Computed values

Formula  Symmetry  System  Functional  Remark  Result
cubic perovskite SrSnO3  -  -  rigid-ion Morse (force field)  -  shear modulus (Hill average) 92.96 GPa; Young's modulus (Hill average) 232.5 GPa; elastic constant C11 288.3 GPa; elastic constant C12 88.63 GPa; elastic constant C44 88.63 GPa; Poisson's ratio (Hill average) 0.250
yttrium tantalum carbide YTaC2  R-3m  (11-20) facet, 6.5 Å film  GGA-PBE  doubtful: it includes the strain energy of another functional's geometry  surface energy 2.3 J/m2
TiGe2  -  (010) film, about 11 Å thick, with Si for the outermost Ge  GGA-PBEsol  -  work function 4.7 eV
C3 Ge1 N8 Sn2  Pm  -  LDA  -  volume 10 Å³/atom
Hf2 S2 Se4 Zr1  Cm  free-standing 2D crystal, 1 layer  PBE+D3(BJ)  -  electron affinity 5.1 eV
HfZrSi2  P21/m  (010) surface, 7.6 Å film  WC  -  work function 3.4 eV
ordered Ge0.5Si0.5O2  Cmmm  Al incorporated on the Si sublattice (Al_Si), 1 in 4  PET-OMat-S (machine-learned potential)  -  substitution energy 0.9 eV
Al2Cu intermetallic  Immm  (001) facet, 8.3 Å film  RPBE  -  work function 4.0 eV